Computed values

PBEsol gives Sc17CO6N10 (C2/m) a density of 4.47 g/cm³, an energy above competing phases of 12 meV/atom and a states at Fermi level of 0.17 per eV per atom.

r²SCAN+rVV10 gives ThTe2O6 (Pbcn) a computed band gap of 3.26 eV.